DFT results

When NaSrGdCl6 [No. 143] is calculated with r²SCAN+rVV10 (remark: the magnetic order is undecided), the magnetic moment per atom is 0.78 μB per atom.
We ran DFT (r2SCAN) on CuMnO3 [No. 161] and found that its magnetic moment per atom is 0.40 μB per atom.
When spinel manganese dioxide is calculated with B3LYP, the magnetic moment per atom is 0.00 μB per atom.
When LiAsO2 [P21/c] is calculated with DFT (r2SCAN), the magnetic moment per atom is 0.00 μB per atom.
When chalcopyrite-type zinc silicon phosphide is calculated with DFT (r2SCAN), the magnetic moment per atom is 0.00 μB per atom.
We ran HSEsol on RaCu2S2 [No. 139] and found that its magnetic moment per atom is 0.00 μB per atom.
We ran r²SCAN+U on Ba4FeO5 [No. 63] and found that its magnetic moment per atom is 0.00 μB per atom.
We ran r²SCAN+rVV10 on barium monosilicide (BaSi) [No. 63] and found that its magnetic moment per atom is 0.00 μB per atom.
We ran hybrid DFT (HSE06) on Cu3ScS3 [P21/m] and found that its magnetic moment per atom is 0.00 μB per atom.
We ran DFT (r2SCAN) on LaNiIr4 [No. 65] and found that its magnetic moment per atom is 0.14 μB per atom.
When RaBaF4 [R-3m] is calculated with vdW-DF3-opt2, the magnetic moment per atom is 0.00 μB per atom.
When ThI3Cl [No. 14] is calculated with r²SCAN+rVV10, the magnetic moment per atom is 0.00 μB per atom.
We ran DFT (r2SCAN) on LiBeN [No. 82] and found that its magnetic moment per atom is 0.00 μB per atom.
When Li5SrYbBi3 [No. 107] is calculated with r²SCAN+rVV10, the magnetic moment per atom is 0.00 μB per atom.
When CaSm3C [No. 160] is calculated with DFT (r2SCAN) (remark: 4f moments left out; the magnetic order is undecided), the magnetic moment per atom is 0.20 μB per atom.
When Ba2BiScO6 [R-3] is calculated with DFT (PBE), the magnetic moment per atom is 0.00 μB per atom.